Calculated properties

orthorhombic perovskite CaVO3, Na-on-vanadium substitution (Na_{V}), 1 in 8 | vdW-DF-cx | mean density of states in a window of roughly ±0.4 eV centred on EF 0.292 states/eV per atom
ZrW2MoS8 (Cm) | OFR2 | mean density of states in a window of roughly ±0.4 eV centred on EF 0.285 states/eV per atom
Ba4GeP (P4/mmm), neutral P vacancy, 24-atom cell | r2SCAN+SOC (remark: doubtful: the average over energy may be far from the value at the Fermi level itself, and can even change the other way) | mean density of states in a window of roughly ±0.4 eV centred on EF 0.633 states/eV per atom
Al4Zr2C5 (R-3m), B substituting for C (next to 5 Al), 1 in 15 | DFT (PBEsol) | mean density of states in a window of roughly ±0.4 eV centred on EF 0.219 states/eV per atom
Zr5Pb3 (P63/mcm), neutral vacant Pb site (Va_{Pb}), 32-atom cell | DFT (PBEsol) | mean density of states in a window of roughly ±0.4 eV centred on EF 0.809 states/eV per atom
Mn5Si3-type Zr5Si3, Ir-on-Zr substitution (Ir_{Zr}) (8-fold site), 1 in 20 | r2SCAN meta-GGA | mean density of states in a window of roughly ±0.4 eV centred on EF 0.553 states/eV per atom
Hf3PdNiSi3 (Amm2), neutral antisite Pd on the Hf sublattice (Pd_{Hf}) (next to 6 Hf, 4 Pd and 5 Si), 48-atom cell | HSE06 hybrid DFT | mean density of states in a window of roughly ±0.4 eV centred on EF 0.317 states/eV per atom
InSb-IV (Cmcm), vanadium-on-In substitution (site 2 of 2), 1 in 12 | DFT (PBEsol) | mean density of states in a window of roughly ±0.4 eV centred on EF 0.438 states/eV per atom | spin polarisation in the vicinity of the Fermi level 16.58 % | total spin moment per cell 2.587 μ_B | largest atomic spin magnetic moment 2.449 μ_B
Ti4Ru5Ga (P4/mmm), Pb-on-Ga substitution (Pb_{Ga}), 1 in 4 | HSE06 hybrid DFT | mean density of states in a window of roughly ±0.4 eV centred on EF 0.155 states/eV per atom
CuAg4Al4 (I4/mmm) | DFT (PBEsol) | mean density of states in a window of roughly ±0.4 eV centred on EF 0.296 states/eV per atom | enthalpy of mixing ΔH_mix from the I4/mmm end members Cu5Al4 and Ag5Al4 29.42 meV per atom
Ti4C2SbP (P-6m2), Ge-on-Sb substitution (Ge_{Sb}), 1 in 4 | r2SCAN+SOC | mean density of states in a window of roughly ±0.4 eV centred on EF 0.440 states/eV per atom
YPd6Ga4 (P-6m2), neutral Y-on-Pd antisite (4-fold site), 33-atom cell | AM05 | mean density of states in a window of roughly ±0.4 eV centred on EF 0.410 states/eV per atom